DFT results

Crystal, Symmetry, System, Functional, Remark, Result
TiSi2C3, Imm2, "(100) surface, 9.4 Å film", hybrid DFT (HSE06), -, avg. NN distance r_NN 1.864 angstrom; slab thickness d between the centres of the outermost atoms 8.152 angstrom; smallest interatomic separation 1.792 angstrom
Ga2 Ru3 V3, #160, "(112̄0)-oriented surface, 10.5 Å thick film", DFT (r2SCAN), -, avg. NN distance r_NN 2.483 angstrom; slab thickness d between the centres of the outermost atoms 9.243 angstrom; smallest interatomic separation 2.372 angstrom
marcasite-type CoSe₂, -, "(010)-oriented surface, 11.4 Å thick film", DFT (r2SCAN), -, avg. NN distance r_NN 2.319 angstrom; slab thickness d between the centres of the outermost atoms 10.40 angstrom; smallest interatomic separation 2.236 angstrom
Te1 Ti3, -, "thin (111)-oriented layer, approx. thickness 7 Å, Hf instead of the outermost Ti", DFT (PBEsol), -, avg. NN distance r_NN 2.886 angstrom; thickness between the outermost atoms 5.457 angstrom; nearest-neighbor distance between a substituted site and the rest of the film 2.907 angstrom
HfTiNbSn, -, "(110) film, about 12 Å thick, with In for the outermost Sn", DFT (PBEsol), -, avg. NN distance r_NN 2.797 angstrom; thickness between the outermost atoms 10.38 angstrom; nearest-neighbor distance between a substituted site and the rest of the film 2.964 angstrom
Mg2 Ni1 O3, #164, "(112̄0)-oriented surface, 4.5 Å thick film", hybrid DFT (HSE06), "doubtful: the run may have ended in a false, metastable or unconverged electronic or spin state", avg. NN distance r_NN 1.985 angstrom; smallest interatomic separation 1.910 angstrom
Au1 In8 Pd6, #148, "(101̄1)-oriented surface, 12.5 Å thick film", DFT (r2SCAN), -, avg. NN distance r_NN 2.693 angstrom; slab thickness d between the centres of the outermost atoms 11.26 angstrom; smallest interatomic separation 2.617 angstrom
Au1 Fe2 Rh1, -, "thin (100)-oriented layer, ~8 Å slab cut parallel to {110} of the tetragonal parent structure, with Zn occupying the outermost Au sites", DFT (PBEsol), -, avg. NN distance r_NN 2.538 angstrom; thickness between the outermost atoms 5.634 angstrom; nearest-neighbor distance between a substituted site and the rest of the film 2.573 angstrom